Computed values

- Mg5HgO6 in C2/m: SevenNet-l3i5 (machine-learned potential) formation energy from the elements -2.2 eV per atom
- Cd2Zn3S2Se3 in R3m, (11-20) plane strained biaxially by +2%: DFT-PBEsol average volume per atom 24 Å^3/atom
- Mg3BeSTe3 in R3m: DFT-HSE06 (remark: without LO-TO splitting) top zone-centre optical mode 428 cm⁻¹
- La2GeTiO6 in R-3: DFT-PBEsol average volume per atom 13 Å^3/atom
- Cs2Au2Zn2Te3Se in Cm: DFT-HSE06 average volume per atom 35 Å^3/atom
- MgHgZn2Se4 in I-42m: DFT-PBEsol hole effective mass (harmonic mean over directions) 0.223 m₀, Voigt–Reuss–Hill shear modulus 20.12 GPa, VRH Young's modulus 53.93 GPa, stiffness matrix element C11 70.48 GPa, stiffness matrix element C12 47.46 GPa, stiffness matrix element C13 48.56 GPa
- Nb3CN2 in Cm: PET-OMAD-S (machine-learned potential) (remark: without LO-TO splitting) top zone-centre optical mode 622 cm⁻¹
- Ca2OTe in I-42d: TM effective mass of electrons 0.27 m₀
- TaWV2S8 in Pmm2, (010) plane strained biaxially by +2.4%: r2SCAN+D3(BJ) lattice constant a 3.293 Å, b-axis length 12.05 Å, lattice parameter c 5.709 Å, volumetric mass density 5.299 g/cc, average distance from each atom to its closest neighbor 2.407 Å, shortest bond length from V to its first coordination sphere 2.381 Å
- Zr3Sb2O3 in Cmcm: SevenNet-l3i5 (machine-learned potential) (remark: doubtful: it relaxed to a cell whose proportions differ from the given one's by over 8%) average volume per atom 23 Å^3/atom
- α-NaFeO2-type SrHfN2 in R-3m, -2% biaxial strain in the (0001) plane: HSEsol calculated VBM–CBM gap 0.9 eV
- TiTa2Nb3 in P4/mmm, [110] axis strained by +3%, remaining dimensions unchanged: DFT-HSE06 (remark: without LO-TO splitting) top zone-centre optical mode 197 cm⁻¹
- Ta3MoC4 in Pmmm: r2SCAN+SOC calculated VBM–CBM gap 0.0 eV
- K2ZnSe2 in Ibam, at the lattice parameters of K2ZnTe2: DFT-HSE06 wavenumber of the lowest-lying optical phonon at the Brillouin zone centre (negative if imaginary) 34.71 cm⁻¹
- Sn5GeSiC3 in Cm: DFT-r2SCAN formation energy from the elements 0.7 eV per atom
- TiCoSi in P-62m, +1.2% [11-20] uniaxial strain: DFT-PBEsol average volume per atom 13 Å^3/atom
- Si2CGe in P-4m2: DFT-r2SCAN lattice constant a 3.485 Å, lattice parameter c 9.932 Å, volumetric mass density 3.876 g/cc, average distance from each atom to its closest neighbor 2.109 Å, shortest bond length from Ge to its first coordination sphere 2.289 Å, longest Ge–neighbour distance in the first coordination sphere 2.303 Å
- ZrWTi2Si4 in Pm: DFT-r2SCAN lattice constant a 5.034 Å, b-axis length 3.710 Å, lattice parameter c 6.520 Å, volumetric mass density 6.590 g/cc, average distance from each atom to its closest neighbor 2.493 Å, angle between the a and c axes of the conventional cell 91.41 °
- MgScNi in I4mm: DFT-PBEsol electrical resistivity at 300 K 17 μΩ cm
- Mg2Ga3AlO8 in R3m, ε_biax = -2.25% in the (0001) plane, all other strains zero: DFT-r2SCAN average distance from each atom to its closest neighbor 1.873 Å, shortest bond length from O to its first coordination sphere 1.796 Å, longest O–neighbour distance in the first coordination sphere 2.042 Å
- CsHS in P21/m: HISS+SOC calculated VBM–CBM gap 4.7 eV
- TiMoCN in P4mm: MACE-MPA-0 (machine-learned potential) formation energy from the elements -0.8 eV per atom
- NbRh3Ga2 in P4/mmm: DFT-PBEsol electronic DOS in a window of about ±0.2 eV centered on the Fermi energy 0.338 states/eV per atom, Voigt–Reuss–Hill shear modulus 103.4 GPa, VRH Young's modulus 269.5 GPa, stiffness matrix element C11 370.3 GPa, stiffness matrix element C12 138.0 GPa, stiffness matrix element C13 174.6 GPa
- Sr2Au2ZnSi5 in Amm2, [100] axis strained by +1%, remaining dimensions unchanged: r2SCAN+SOC electronic DOS in a window of about ±0.2 eV centered on the Fermi energy 0.345 states/eV per atom, total energy per atom referenced to zero strain 0.634 meV atom⁻¹, tension-positive uniaxial stress 1.096 GPa
- ZrNi2Si2 in I4/mmm, (001) plane strained biaxially by +2.4%: DFT (LDA) electronic DOS in a window of about ±0.2 eV centered on the Fermi energy 0.510 states/eV per atom, total energy per atom referenced to zero strain 11.15 meV atom⁻¹, avg. in-plane stress (+ = tension) 5.321 GPa
- Ru2PdSi2 in P4/mbm: DFT-PBEsol electronic DOS in a window of about ±0.2 eV centered on the Fermi energy 0.580 states/eV per atom, Voigt–Reuss–Hill shear modulus 78.63 GPa, VRH Young's modulus 213.1 GPa, stiffness matrix element C11 310.8 GPa, stiffness matrix element C12 240.2 GPa, stiffness matrix element C13 174.8 GPa
- FeNi7 in Fm-3m: DFT-PBEsol wavenumber of the lowest-lying optical phonon at the Brillouin zone centre (negative if imaginary) 145.4 cm⁻¹
- TlSiS3 in P-31m: vdW-DF3-opt1 average volume per atom 22 Å^3/atom
- Ta2V2W3 in R-3m: DFT-PBEsol formation energy from the elements -0.1 eV per atom
- nickel(IV) oxide in P63mc, (0001) plane strained biaxially by -1.5%: rVV10 (remark: doubtful: it relaxed to a cell whose proportions differ from the given one's by over 8%) total energy per atom referenced to zero strain 5.790 meV atom⁻¹, avg. in-plane stress (+ = tension) -6.259 GPa
- RbCdSb in P63/mmc: DFT-r2SCAN calculated Eg^dir 0.427 eV
- Ag2ZnSiS4 in Pmn21, (001) plane strained biaxially by -2%: DFT-PBEsol (remark: without LO-TO splitting) top zone-centre optical mode 530 cm⁻¹